Computed values

Ca2SnTe2Se (space group C2/m)
functional: r2SCAN
orientationally averaged effective hole mass (harmonic average): 0.328 m_0
ΔE_mix vs. P-3m1 Ca2SnTe3 and P-3m1 Ca2SnSe3: 33.99 meV per atom

Cl3F (space group Cmc21), under an applied pressure of 4 GPa
functional: DSH
computed E_gap: 5.4 eV